{"compound": "Ti5Ge3N", "space_group": "P63/mcm", "system": "neutral N-on-Ge antisite, 36-atom cell", "method": "r2SCAN+D3(BJ)-ATM", "near-Fermi-level density of states (DOS, window half-width ≈ 0.4 eV) [states/eV per atom]": 0.559}
{"compound": "Ti4C3Ge MAX phase", "method": "r²SCAN", "heat of formation [eV atom⁻¹]": -1.01}